A neutral Ni vacancy in Pd4Ni (space group R-3m) (35-atom cell, Pd-rich) was studied in r2SCAN, where its formation energy equals 1.2 eV.
The neutral hafnium vacancy (V_Hf) (next to 6 N) in AlCHf3N (space group P-3m1, trigonal) (48-atom host supercell, chemical potentials taken from the elemental phases) was studied in MACE-MPA-0 (machine-learned potential), where its formation energy equals 3.0 eV.
Within LDA, neutral gallium on the yttrium site (Ga_Y) in Ga4IrNi3Y2 (space group P-4m2, tetragonal) (30-atom host supercell, chemical potentials taken from the elemental phases) (remark: doubtful: it includes the strain energy of another functional's geometry) is found to have a formation energy of 3.2 eV.
Within r2SCAN, neutral nickel on the lanthanum site (Ni_La) in Ge3La2MgNi4 (space group P-4m2, tetragonal) (30-atom host supercell, chemical potentials taken from the elemental phases) is found to have a formation energy of 4.1 eV.
Within HSE06, the neutral germanium vacancy (V_Ge) (site 5 of 11) in Ge11Sn (space group Pm, monoclinic) (24-atom host supercell, Sn-rich regime) (remark: doubtful: it includes the strain energy of another functional's geometry) is found to have a formation energy of 2.9 eV.
Within PBEsol, the neutral nitrogen vacancy (V_N) (site 3 of 5) in Al5InN5P (space group Cm, monoclinic) (36-atom host supercell, chemical potentials taken from the elemental phases) is found to have a formation energy of 4.3 eV.
The neutral oxygen vacancy (V_O) in BiCu2LaO2Te2 (space group P4mm, tetragonal) (32-atom host supercell, chemical potentials taken from the elemental phases) was studied in r2SCAN, where its formation energy equals 4.2 eV.
The neutral oxygen vacancy (V_O) (2-fold site) in BaCr2O8Tl2 (space group R-3m, rhombohedral) (26-atom host supercell, chemical potentials taken from the elemental phases) was studied in r2SCAN (remark: doubtful), where its formation energy equals 3.9 eV.